## stannite Cu$_2$ZnSnSe$_4$, -2.4% uniaxial strain along [110], other dimensions held
PET-OMAD-S (machine-learned potential) results
lowest optical-branch frequency at the BZ center (negative for an imaginary mode): 55.39 cm^-1

## tetragonal Pd-In compound PdIn$_2$ (No. 140), +0.8% biaxial strain in the (100) plane
MACE-MPA-0 (machine-learned potential) results
lowest optical-branch frequency at the BZ center (negative for an imaginary mode): 64.53 cm^-1

## monoclinic CsNa$_2$SbSeS$_3$ (No. 8)
r²SCAN results
lowest optical-branch frequency at the BZ center (negative for an imaginary mode): 45.75 cm^-1
average electronic part of the relative permittivity: 3.714
zero-frequency electronic refractive index (directional average): 1.927

## stannite Cu$_2$MnSnSe$_4$ (No. 121), -1% biaxial strain in the (001) plane
CHGNet 0.3.0 (machine-learned potential) results
lowest optical-branch frequency at the BZ center (negative for an imaginary mode): 29.83 cm^-1

## PdNi2Al (P4/mmm), -1% uniaxial strain along [001]
PET-OMat-S (machine-learned potential) results
lowest optical-branch frequency at the BZ center (negative for an imaginary mode): 145.9 cm^-1

## tetragonal Be$_2$SSe (No. 122), at 4 GPa
r²SCAN results
lowest optical-branch frequency at the BZ center (negative for an imaginary mode): 167.5 cm^-1
average electronic part of the relative permittivity: 5.353
zero-frequency electronic refractive index (directional average): 2.314
n$_e$ − n$_o$: 0.000

## 1T-TaTe$_2$ (No. 164)
vdW-DF-cx results
lowest optical-branch frequency at the BZ center (negative for an imaginary mode): 113.3 cm^-1

## orthorhombic La-Pt-Zn compound LaPt$_4$Zn (No. 65)
GGA-PBEsol results
lowest optical-branch frequency at the BZ center (negative for an imaginary mode): 61.32 cm^-1